Calculated properties

formula  case  method  remark  thermodynamic threshold (T = 0 K) [eV]
dissociative electron attachment to gas-phase SbFCl yielding SbF⁻ + Cl  -  B2GP-PLYP-D3(BJ)//ωB97X-D3(BJ)  not checked against measurements  2.06
the gas-phase dissociative electron attachment e⁻ + SiH3(tBu) → SiH2(tBu) + H⁻  -  r2SCAN-D4//ωB97X-D3(BJ)  not checked against measurements  3.06
the gas-phase dissociative electron attachment e⁻ + c-C4H2F6 → C4H2F5 (SMILES F[C]1CC(F)(F)C1(F)F) + F⁻  parent molecule: 1,1,2,2,3,3-hexafluorocyclobutane  B2GP-PLYP-D3(BJ)//ωB97X-D3(BJ)  not checked against measurements  1.61
dissociative electron attachment to gas-phase C2F5COF yielding CF3CF2CO⁻ + F  parent molecule: pentafluoropropionyl fluoride  B2GP-PLYP-D3(BJ)//ωB97X-D3(BJ)  not checked against measurements  3.31
the gas-phase dissociative ionization e⁻ + GaCl2I → GaCl2⁺ + I + 2 e⁻  -  ωB97M-V//ωB97X-D3(BJ)  not checked against measurements  10.94
the gas-phase dissociative electron attachment e⁻ + HfCl(OMe)3 → Hf(OMe)3⁻ + Cl  -  ωB97M-V//ωB97X-D3(BJ)  not checked against measurements  5.11
the gas-phase dissociative electron attachment e⁻ + AlHCl2 → AlCl2 + H⁻  -  ωB97M-V//ωB97X-D3(BJ)  not checked against measurements  2.85
Br⁻ + CrO2⁺ ion-pair channel of gas-phase CrO2Br under electron impact  -  CCSD(T)//ωB97X-D3(BJ)  not checked against measurements; some of this molecule's thresholds have a large triples correction; spin-contaminated  9.19
gas-phase dissociative electron attachment e⁻ + InMe2(CH2SiMe3) → InMe2 + CH2SiMe3⁻  -  PBE0-D3(BJ)//ωB97X-D3(BJ)  not checked against measurements  1.94
SH⁻ formation from Mg(SH)2 by gas-phase DEA with loss of neutral Mg(SH)  -  r2SCAN-D4//ωB97X-D3(BJ)  not checked against measurements  1.24
O-atom loss on electron ionization of gaseous WO2(NH2) (products: WO(NH2)⁺ + O + 2 e⁻)  -  ωB97M-V//ωB97X-D3(BJ)  not checked against measurements; a ground state's spin is unsure  15.09
the gas-phase ion-pair formation e⁻ + BOCl2 → BCl2⁺ + O⁻ + e⁻  -  CCSD(T)//ωB97X-D3(BJ)  not checked against measurements  11.69
gas-phase dissociative ionization e⁻ + AlHMeCl → AlHMe + Cl⁺ + 2 e⁻  -  ωB97M-V//ωB97X-D3(BJ)  not checked against measurements  18.29
gas-phase dissociative electron attachment e⁻ + SnMeI → SnI⁻ + CH3  -  B2GP-PLYP-D3(BJ)//ωB97X-D3(BJ)  not checked against measurements  0.81
gas-phase dissociative ionization e⁻ + TaCl(OMe) → TaCl⁺ + OCH3 + 2 e⁻  -  ωB97M-V//ωB97X-D3(BJ)  not checked against measurements; a ground state's spin is unsure; spin-contaminated  12.97
gas-phase dissociative electron attachment e⁻ + allyl → CH2CHCH + H⁻  parent molecule: allyl radical  ωB97M-V//ωB97X-D3(BJ)  not checked against measurements  3.89
the gas-phase dissociative electron attachment e⁻ + GeF2Br → GeFBr⁻ + F  -  r2SCAN-D4//ωB97X-D3(BJ)  not checked against measurements  1.97
Cl-atom loss on electron ionization of gaseous ZnClBr (products: ZnBr⁺ + Cl + 2 e⁻)  -  PBE0-D3(BJ)//ωB97X-D3(BJ)  not checked against measurements  13.01
the gas-phase dissociative ionization e⁻ + MoSF3 → MoF3 + S⁺ + 2 e⁻  -  r2SCAN-D4//ωB97X-D3(BJ)  not checked against measurements  14.58
the gas-phase dissociative electron attachment e⁻ + SnF3(OH) → SnF2(OH) + F⁻  -  PBE0-D3(BJ)//ωB97X-D3(BJ)  not checked against measurements  1.23
dissociative electron attachment to gas-phase Mo(SiH3)F5 yielding Mo(SiH3)F4⁻ + F  -  B2GP-PLYP-D3(BJ)//ωB97X-D3(BJ)  not checked against measurements  0.29
the gas-phase dissociative ionization e⁻ + CrF5 → CrF4⁺ + F + 2 e⁻  -  PBE0-D3(BJ)//ωB97X-D3(BJ)  not checked against measurements  13.17
the gas-phase dissociative electron attachment e⁻ + CF2BrI → CF2Br + I⁻  -  r2SCAN-D4//ωB97X-D3(BJ)  not checked against measurements  -1.07
the gas-phase dissociative electron attachment e⁻ + SnCl(NH2) → SnCl⁻ + NH2  -  B2GP-PLYP-D3(BJ)//ωB97X-D3(BJ)  not checked against measurements  1.95